Simulation summary

formula  symmetry  system  functional  remark  result
CuZn  Pm3̄m  under (112)[1̄1̄1] shear, all other stress components relaxed  GGA-PBEsol  not checked against measurements; so low a stress is rough, and there may be a later peak  engineering shear strain γ_m corresponding to the stress maximum 5.2 %
a-Ga-Zn-O (cation ratio Ga:Zn = 2:1)  -  O atom (bonded to 3 Ga; 3.27 Å from the defect) at interstitial H (charge +1; as a hydroxyl; nearest metals Ga at 2.4 Å, Zn at 2.5 Å, Zn at 2.6 Å, Ga at 2.7 Å and Ga at 3.0 Å)  LAK on r²SCAN geometries  such values missed their lab check; a learned potential made the glass; includes a lasting rearrangement of the glass  ¹⁷O quadrupolar coupling constant C_Q 5.16 MHz
AlCl₃ on Al₃Ti(110) with Al termination and an F precoverage of 15.0 per nm²  -  cell cross-section 1.4 nm^2  rev-vdW-DF2  this method missed its lab check on clean surfaces; the surface itself rearranges; the layer rearranges into a lower form than its reference; an adsorbed state may be short-lived; may include a further rebuilding of the surface  adsorption energy ΔE_ads (exothermic negative) -1.06 eV
ZrB₂ (zirconium boride)  P6/mmm  Cd substituting for Zr (CdZr)  r²SCAN  not checked against measurements; may not be converged with the cell's size  Cd impurity formation energy, referenced to bulk Cd and bulk Zr 5.59 eV
GeSi3  P-4m2, no. 115  cerium atom occupying a germanium lattice site, alloy with ordered site occupancies  r²SCAN  the spin is unsure  number of unpaired electrons in the +1 charge state 1; number of unpaired electrons in the -1 charge state 1; m_loc(Ce), q = +1, PAW-sphere projection 0.92 Bohr magnetons; m_loc(Ce), q = -1, PAW-sphere projection 0.92 Bohr magnetons
3C-SiC(001) 2×1 covered by H  -  neutral B atom on C's site, periodic surface cell, 1.52 nm²  RPBE//r²SCAN+rVV10  r2SCAN+rVV10 missed its lab check; a carrier lies partly on the slab's underside  segregation energy from the eighth atomic layer to the second atomic layer (negative if favourable) -0.36 eV; segregation energy from the eighth atomic layer to the fourth atomic layer (between the dimer rows) (negative if favourable) 0.03 eV; segregation energy from the eighth atomic layer to the fourth atomic layer (under a dimer row) (negative if favourable) 0.23 eV; E_seg(8→6) (negative = favourable) 0.16 eV
amorphous In-Ga-Zn-O (In:Ga:Zn = 2:1:3)  -  O atom (bonded to 2 In and 1 Ga; 3.26 Å from the defect) at an O vacancy (charge 0; the missing O was bonded to 2 In, 1 Ga and 1 Zn; nearest metals In at 1.7 Å, Zn at 1.9 Å, Ga at 2.1 Å, In at 2.7 Å and Zn at 3.7 Å)  r²SCAN  not checked against measurements; a learned potential made the glass; with the core hole its sign may differ  initial-state ΔBE(O 1s) vs. the O mean in the defect-free film 0.26 eV; O 1s binding energy shift in the initial-state approximation, relative to the same atom without the defect 0.17 eV
chlorine incorporated in place of oxygen in an amorphous Ga-Zn-O network (Ga-to-Zn ratio of 1 to 5)  -  former O site (4 × Zn, originally 1.82, 2.05, 2.12, 2.18 Å), E_F at CB edge, vs. 1/2 Cl₂ and 1/2 O₂  HISS  a learned potential made the glass; not checked against measurements; one site in one model; includes a lasting rearrangement of the glass  formation energy of the defect in the +1 charge state 0.73 eV
amorphous In-Ga-Zn-O (In:Ga:Zn = 1:1:2)  -  O atom (bonded to 2 In and 2 Zn; 2.75 Å from the defect) at an O vacancy (charge +2; the missing O was bonded to 4 In; nearest metals In at 2.3 Å, In at 2.4 Å, In at 2.4 Å, Zn at 2.8 Å and In at 3.3 Å)  HSE06 on r²SCAN geometries  such values missed their lab check; a learned potential made the glass; includes a lasting rearrangement of the glass  ¹⁷O quadrupolar coupling constant C_Q 2.90 MHz
adsorbed CCHCC on IrAl(110) (mixed Al/Ir termination, Al precoverage 15.6 nm⁻²)  -  cell cross-section 1.02 nm^2  RPBE//rev-vdW-DF2  the same calculation in rev-vdW-DF2 missed its lab check on clean surfaces; an adsorbed state may be short-lived  formation energy relative to CH₄(g) and H₂(g) 7.47 eV; ΔΔE_ads vs. clean surface (positive = weaker binding) -0.25 eV
gas-phase oxygen transfer Rh(EtCp) + N2O → RhO(EtCp) + N2  -  -  r²SCAN-D4//ωB97X-D3(BJ)  the same calculation in ωB97M-V missed its lab check on transition metals' reaction enthalpies  enthalpy change of the reaction at 298 K -291.0 kJ mol⁻¹
reaction Zn(C₂H₅)₂(g) + Si₂Cl₆(g) → Zn(SiCl₃)(C₂H₅)(g) + SiCl₃CH₂CH₃(g)  -  -  PW6B95-D3(BJ)//ωB97X-D3(BJ)  not checked against measurements  enthalpy change of the reaction at 298 K -79.3 kJ mol⁻¹
N on O's site near the interface of amorphous Al2O3 on amorphous In3GaZn2O8  -  0.2 Å into the amorphous Al2O3 from interface 1, at a site bonded to 3 Al  r²SCAN  one site in one model; the same calculation in HSE06 missed its lab check  effective Hubbard correlation energy U of the defect at charge 0 -0.03 eV
bulk Ga₂O₃ crystal  C2/m  etch reaction 1/2 Ga2O3(s) + 3 HCl(g) + DME(g) → GaCl3(DME)(g) + 1.5 H2O(g) (DME = 1,2-dimethoxyethane)  ωB97M-V//r²SCAN+rVV10  only r2SCAN+rVV10 has a lab check's verdict  overall ΔE per removed atom -1.09 eV
monoclinic HfO₂(1̄11), initially bare, with O replaced by 2 F at 0.8 per nm²  -  recoil ejection of F from the surface, PKA: outermost F with 3 F–Hf bonds to the surface, E_PKA = 7.889 eV, direction: outward normal, cell: 1.31 nm², temperature: 0 K, one trajectory  r²SCAN molecular dynamics  -  E_⊥(F) at t = 6.15 fs 6.89 eV; E_⊥(F) at t = 12.93 fs 5.41 eV; E_⊥(F) at t = 19.24 fs 4.40 eV; E_⊥(F) at t = 27.68 fs 3.53 eV; E_⊥(F) at t = 37.01 fs 2.93 eV; E_⊥(F) at t = 45.41 fs 2.59 eV
one C atom on a free-standing graphene sheet with the six carbons of one ring removed  -  -  r²SCAN+rVV10  not checked against measurements; roughly relaxed, and needn't be a minimum or a saddle  E − E_free atom with the atom fixed at the bottleneck of the widest channel -1.62 eV
(001)-oriented ferroelectric PbTiO₃ film (P4mm) sandwiched between short-circuited nickel-terminated NiAl(001) electrodes  -  film 16 cation planes thick, bottom/top terminal layers TiO₂/PbO, CsCl-type NiAl electrodes adopting the film's in-plane lattice parameter, abrupt, single-domain, polarization directed toward the upper interface, layer count begins at the interface the polarization points away from  r²SCAN+rVV10  not checked against measurements  average Bader charge of the cations in cation plane 1 2.22 e; average Bader charge of the cations in cation plane 2 1.43 e; average Bader charge of the cations in cation plane 3 2.29 e; average Bader charge of the cations in cation plane 4 1.43 e; average Bader charge of the cations in cation plane 5 2.29 e; average Bader charge of the cations in cation plane 6 1.43 e
dissociation of adsorbed Rh(CH₂CHCH) into Rh* and CH₂CHCH* on Rh(100)  -  -  rev-vdW-DF2  -  d_TS(Rh-C), breaking bond 2.49 Å; magnitude of the TS imaginary frequency with the slab atoms held fixed 210 cm-1; net charge on the adsorbate at the saddle point (Bader partitioning) -0.27 e; change in forward activation energy on including zero-point energy -0.03 eV
layered hexagonal AlN co-doped with 4.17 cat% Ca and 4.17 cat% Ge, held flat  -  no applied stress, one SQS realization with cell contents Al₄₄Ca₂Ge₂N₄₈  HSE06 on r²SCAN+rVV10 geometries  not checked against measurements  VBM relative to wurtzite, aligned at the anions 0.76 eV; shift of the conduction band minimum from its wurtzite-phase value, referenced to the anions -0.09 eV
ScPtGa  Pnma  -  GGA-PBEsol  not checked against measurements  resistivity–mean free path product for transport along a, constant-λ approximation 9.27 ×10⁻¹⁶ Ω m²; (ρ₀λ)_b, constant mean free path 13.2 ×10⁻¹⁶ Ω m²; ρ₀λ product along c (constant mean free path approximation) 23.0 ×10⁻¹⁶ Ω m²; direction-averaged ρ₀λ product (constant mean free path approximation) 13.2 ×10⁻¹⁶ Ω m²
gas-phase ion-pair formation e⁻ + WHEt5 → WEt5⁺ + H⁻ + e⁻  -  -  ωB97M-V//ωB97X-D3(BJ)  not checked against measurements  thermochemical reaction threshold ΔE(0 K) 7.46 eV
freestanding (101)-oriented Hf₀.₅Zr₀.₅O₂ thin film 8 cation layers thick, cut from the ferroelectric orthorhombic Pca2_1 phase  -  3 HCl adsorbed for every 37 Å² of each face, alternately stacked Hf and Zr planes, polar direction parallel to c  r²SCAN on r²SCAN+rVV10 geometries  not checked against measurements; includes the effect of the field from its faces' net charge; the bare film is only metastable; it may have no barrier to the lower form; only metastable  reaction energy per HCl taken up by the bare film (negative if exothermic) -1.430 eV
amorphous In-Ga-Zn-O (In:Ga:Zn = 10:1:1)  -  In atom (bonded to 5 O; 3.31 Å from the defect) at two interstitial H from a split H2 (charge 0; as one H on metal and a hydroxyl; the metals nearest to either H are In at 1.9 Å, In at 2.0 Å, In at 2.5 Å, In at 2.6 Å and In at 2.7 Å)  r²SCAN  not checked against measurements; a learned potential made the glass; with the core hole its sign may differ  initial-state ΔBE(In 1s) vs. the In mean in the defect-free film 0.23 eV; In 1s binding energy shift in the initial-state approximation, relative to the same atom without the defect 0.05 eV
bare MgO(100) surface  -  Cl atom (in Cl3Ti; bonded to Ti, and to Mg of the surface) of the adsorbed product of the step TiCl4 → TiCl3* + Cl*, coverage 0.71 × 10¹⁴ cm⁻²  HSE06 ΔSCF on r²SCAN+rVV10 geometries  not checked against measurements; the product may have lower forms  E_B(Cl 2p3/2) − E_B(Cl 2p3/2, Cl bonded to Ti in TiCl₄ gas) -3.56 eV